CsIrAs (space group P4/nmm, #129) by r2SCAN -> room-temperature resistivity 35.6 μΩ-cm
ZrIn2 (space group I4_1/amd, #141) by r2SCAN -> room-temperature resistivity 23.8 μΩ-cm
ScNiAsH (space group P4/nmm, #129) by PBEsol -> room-temperature resistivity 21.9 μΩ-cm
HfBeB (space group P-6m2, #187) by r2SCAN -> room-temperature resistivity 10.8 μΩ-cm
Sc6OsBi2 (space group P-62m, #189) by r2SCAN -> room-temperature resistivity 273.9 μΩ-cm
L12 ZrIr3 by r2SCAN -> room-temperature resistivity 9.4 μΩ-cm
LaZn5 (space group P6/mmm, #191) by r2SCAN -> room-temperature resistivity 31.1 μΩ-cm
ScWTcOs (space group F-43m) by PBEsol -> room-temperature resistivity 8.4 μΩ-cm
LaNiIrAl5 (space group Imm2, #44) by r2SCAN -> room-temperature resistivity 17.1 μΩ-cm
CaCeSi4 (space group P6/mmm, #191) by PBEsol -> room-temperature resistivity 30.4 μΩ-cm
Sc3TlN (space group Pm-3m) by PBEsol -> room-temperature resistivity 20.3 μΩ-cm
B2 LuCd by r2SCAN -> room-temperature resistivity 15.7 μΩ-cm
CaNi3Zn2 (space group P6/mmm, #191) by r2SCAN -> room-temperature resistivity 11.0 μΩ-cm
MgZrRh2 (space group Fm-3m) by r2SCAN -> room-temperature resistivity 10.2 μΩ-cm
InNbS2 (space group P-6m2, #187) by PBEsol -> room-temperature resistivity 55.6 μΩ-cm
LiSrSn2 (space group Cmcm) by PBEsol -> room-temperature resistivity 33.1 μΩ-cm